Simulation summary

Within r2SCAN, a near-interface Si dangling bond with three Si back-bonds at Al2O3/Si(001) (0.9 Å into the Si from interface 1, the upper (001) face of Si against Al2O3, total charge -1, reaction: Si-H + H in a bond of the channel → bare Si + H2) (remark: one path at one site in one model; the bonds that change differ from those named; the products have a lower arrangement; the same calculation in HSE06 missed its lab check) is found to have a reverse barrier of 1.01 eV and a reaction energy (final less initial state) of 0.96 eV.